Within r²SCAN+rVV10, Cs2PdAt6 (Fm-3m) is found to have a Fermi-level density of states of 0.33 per eV per atom. Within r²SCAN+rVV10, CoRhSe4 (P2/m) is found to have a Fermi-level density of states of 0.67 per eV per atom. V4W3Al (Pmmm) was studied in r²SCAN, where its Fermi-level density of states equals 0.62 per eV per atom. Pt2MnGe (Cmcm) was studied in r²SCAN, where its Fermi-level density of states equals 0.25 per eV per atom. Within r²SCAN, TiNbAs2 (P-3m1) is found to have a Fermi-level density of states of 0.46 per eV per atom. V2FeCoIr2Al2 (P-4m2) was studied in r²SCAN, where its Fermi-level density of states equals 0.52 per eV per atom. Within r²SCAN, Ti11Rh4Pd9 (Cmmm) is found to have a Fermi-level density of states of 0.63 per eV per atom. Sr3LaBiCu2HgO10 (P1) was studied in r²SCAN+U, where its Fermi-level density of states equals 0.10 per eV per atom. Ca2LaCu2Al7 (R-3m) was studied in r²SCAN, where its Fermi-level density of states equals 0.38 per eV per atom. Within r²SCAN, CaSc6Se8 (Fm-3m) is found to have a Fermi-level density of states of 0.38 per eV per atom. Within r²SCAN, LaGa2Al (Cmcm) is found to have a Fermi-level density of states of 0.29 per eV per atom. Within r²SCAN, SrMg10Pd2 (Fmmm) is found to have a Fermi-level density of states of 0.46 per eV per atom.